* IrBi2(010) surface (No. 14), 3.4 Å thick film: DFT (PBEsol) specific surface energy 0.85 J m-2
* zirconium(IV) oxide(100) surface (No. 137), 3.6 Å thick film: rigid-ion Morse (force field) (remark: doubtful) specific surface energy 2.15 J m-2; vs lab value: ZrO2 (tetragonal, P42/nmc): mean surface energy 0.9 J/m² (nanostructure, surface enthalpy, nanocrystalline samples, area from XRD crystallite size, oxide melt solution calorimetry)
* InAlO3(100) surface (No. 12), 18.9 Å thick film: DFT (PBEsol) specific surface energy 0.50 J m-2
* PtCuSn2(10-10) surface (No. 164), 10.6 Å thick film: PET-OMAD-S (machine-learned potential) specific surface energy 0.94 J m-2
* Co2NiSi6 (P-3m1), (11-20) surface, 7.5 Å film: DFT (PBEsol) (remark: doubtful: it includes the strain energy of another functional's geometry) specific surface energy 1.92 J m-2
* Hg4ZnTe5(100) surface (No. 44), 6.7 Å thick film: PET-OMat-S+D3(BJ) (machine-learned potential) specific surface energy 0.31 J m-2
* magnesium monoxide(110) surface, 8.9 Å thick film: PET-OMat-S (machine-learned potential) specific surface energy 2.17 J m-2; vs lab value: MgO (Fm-3m): surface energy 1.2 J/m² (298 K)
* RbTlO(100) surface (No. 129), 10.2 Å thick film: SevenNet-l3i5+D3(BJ) (machine-learned potential) specific surface energy 0.22 J m-2
* hexagonal zinc monosulfide(10-10) surface, 6.7 Å thick film: DFT (PBE) specific surface energy 0.36 J m-2
* CdZnO2(11-20) surface (No. 160), 5.1 Å thick film: PBE+D3(BJ) (remark: doubtful: it includes the strain energy of another functional's geometry) specific surface energy 0.93 J m-2
* TiVS2(010) surface (No. 26), 17.4 Å thick film: PET-MAD-S 1.6 (machine-learned potential) specific surface energy 1.73 J m-2
* Cd2Hg2SeTe3 (P3m1), (11-20) surface, 11.3 Å film: PET-OMat-S (machine-learned potential) specific surface energy 0.11 J m-2
* Nb2WCN2(11-20) surface (No. 156), 5.9 Å thick film: DFT (PBE) specific surface energy 2.99 J m-2
* CsRb3(110) surface (No. 225), 16.0 Å thick film: r2SCAN meta-GGA (remark: doubtful: it includes the strain energy of another functional's geometry) specific surface energy 0.08 J m-2
* LiInO2 (I41/amd), (110) surface, 4.6 Å film: rVV10 (remark: doubtful: it includes the strain energy of another functional's geometry) specific surface energy 1.70 J m-2
* HfSnO4(010) surface (No. 65), 3.4 Å thick film: MACE-MPA-0+D3(BJ) (machine-learned potential) specific surface energy 1.87 J m-2
* FeNiB2(010) surface (No. 38), 7.3 Å thick film: MACE-MPA-0 (machine-learned potential) specific surface energy 2.67 J m-2
* TiNbGa2(110) surface (No. 47), 11.4 Å thick film: PW91 (remark: doubtful: it includes the strain energy of another functional's geometry) specific surface energy 1.43 J m-2
* SiC (Cm), (010) surface, 7.0 Å film: MACE-MPA-0 (machine-learned potential) specific surface energy 1.18 J m-2; vs lab value: SiC (hexagonal, P63mc): mean surface energy 3 J/m²
* GdYN2(110) surface (No. 123), 4.9 Å thick film: SevenNet-0 (machine-learned potential) specific surface energy 0.81 J m-2
* wurtzite InP (P63mc), (10-10) surface, 14.4 Å film: Vashishta (force field) specific surface energy 0.50 J m-2; vs lab value: InP (F-43m): surface energy 0.86 J/m² ((110) face, fracture surface energy)
* C49 titanium disilicide(001) surface (No. 63), 3.6 Å thick film: DFT (PBEsol) specific surface energy 1.94 J m-2
* AuLiGa(110) surface (No. 216), 6.4 Å thick film: PBE+D3(BJ) (remark: doubtful: it includes the strain energy of another functional's geometry) specific surface energy 0.97 J m-2
* CdZnTe2(11-20) surface (No. 156), 6.8 Å thick film: PET-OMat-S+D3(BJ) (machine-learned potential) specific surface energy 0.35 J m-2
* gallium(III) antimonide(110) surface, 8.8 Å thick film: PET-OMat-S+D3(BJ) (machine-learned potential) specific surface energy 0.67 J m-2
* copper diphosphide(001) surface (No. 14), 10.5 Å thick film: PBE+D3(BJ) (remark: doubtful: it includes the strain energy of another functional's geometry) specific surface energy 1.67 J m-2
* silver gallate(11-20) surface (No. 156), 7.7 Å thick film: DFT (PBE) (remark: doubtful: it includes the strain energy of another functional's geometry) specific surface energy -0.23 J m-2
* beta-LiPb (Pm-3m), (110) surface, 17.6 Å film: r2SCAN meta-GGA (remark: doubtful: it includes the strain energy of another functional's geometry) specific surface energy 0.48 J m-2
* Pb2SSe(100) surface (No. 31), 6.4 Å thick film: DFT (PBEsol) specific surface energy 0.51 J m-2
* GaB2As3(100) surface (No. 44), 7.2 Å thick film: PBE+D3 (remark: doubtful: it includes the strain energy of another functional's geometry) specific surface energy 1.05 J m-2
* B2 PdAl(110) surface, 10.9 Å thick film: PET-OMat-S (machine-learned potential) specific surface energy 1.09 J m-2
* Al3BiAsSb (P3m1), (11-20) surface, 8.6 Å film: DFT (PBEsol) specific surface energy 0.54 J m-2